Simulation summary

A S-for-C substitution next to an O-for-C substitution (S$_{C}$–O$_{C}$) in 4H-carborundum (4H polytype, charge +1, spin 1/2, on the hexagonal site of C and the hexagonal site of C, about C1 symmetry, nucleus: Si with 3 C at 1.83 to 1.85 Å and 1 S at 2.18 Å, 3.05 Å from the atom with the most spin) was studied in DD-PBE0 on HSE06 geometries (remark: probably depends on the cell's size; sensitive to the k-mesh; rough, as it's sensitive to the k-mesh; the isotropic part lacks core polarization), where its A$_{iso}$(²⁹Si) equals -6.64 MHz and its ²⁹Si anisotropic HFCC A$_{aniso}$ (A∥ = A$_{iso}$ + 2A_aniso) equals -5.08 MHz.

Within DD-PBE0 on HSE06 geometries, a Mg interstitial (Mg$_{i}$) in elemental silicon-I (charge +1, spin 1/2, about Td symmetry, nucleus: Si with 4 Si at 2.35 to 2.36 Å, 9.74 Å from the atom with the most spin, mean of 12 alike) (remark: probably depends on the cell's size; sensitive to the k-mesh; the isotropic part lacks core polarization) is found to have an A$_{iso}$(²⁹Si) of -3.91 MHz and a ²⁹Si anisotropic HFCC A$_{aniso}$ (A∥ = A$_{iso}$ + 2A_aniso) of -0.26 MHz.